DFT results

* In-substituted wurtzite AlN (8.33% of all cation sites) with neighboring c-plane cation layers filled one by one, unstressed, Al₄₄In₄N₄₈ simulation cell, collective (uniform) polarization switching through a layered hexagonal intermediate structure: PBEsol (remark: the same calculation in r2SCAN+rVV10 missed its lab check; real films switch at far lower fields) forward intrinsic coercive field (maximum-slope estimate from the switching path) 30.2 MV/cm, backward intrinsic coercive field (maximum-slope estimate from the switching path) 30.3 MV/cm